DFT results

Within vdW-DF3-opt2, a (100)-oriented surface of PdIn2 [Fddd, orthorhombic] (8.2 Å thick layer) is found to have a mean density of states in a window of roughly ±0.2 eV centred on E_F of 0.416 states/eV per atom.

Within EV93, a (001)-oriented surface of Fe2Co3Pt4 [C2/m, monoclinic] (7.5 Å thick layer) is found to have a net magnetic moment μ of 1.5 μB per atom.

Within PBEsol, a (11-20) surface slab of MgHfAs2 (ca. 8 Å thick, in the ordered crystal's own setting, outermost As sites occupied by Bi) is found to have a mean distance to the closest neighbouring atom of 2.702 Å, a geometric thickness (center to center of the outermost atoms) of 7.253 Å and a distance from a substituted site to the nearest host atom in the film of 2.900 Å.

A neutral Sb antisite on the Bi site (Sb_Bi) in Ga2SbBi [P-4m2, tetragonal] (32-atom cell, chemical potentials of the pure elements) was studied in PBEsol, where its energy of formation equals -0.3 eV.

A (10-11)-oriented surface of PtNi2Ge4 [R-3m, rhombohedral] (9.8 Å thick layer) was studied in r²SCAN, where its E_vac − E_F equals 4.8 eV.

A (110)-oriented surface of PdAu8 [I4/mmm, tetragonal] (6.1 Å thick layer) was studied in PBEsol (remark: doubtful), where its E_vac − E_F equals 5.3 eV.

Within PBEsol, a (311)-oriented surface of diamond cubic Si (H-terminated 9.8 Å slab) is found to have a CBM depth below vacuum of 3.8 eV.

Within PBEsol, Cr4Ru [I4/m, tetragonal] is found to have an elastic modulus C33 of 469.9 GPa, an elastic modulus C44 of 116.5 GPa, a ν_VRH of 0.319, a polycrystalline longitudinal sound velocity of 7.159 km s⁻¹, an aggregate shear-wave velocity V_S of 3.689 km s⁻¹ and a Debye temperature (elastic) of 542.5 K.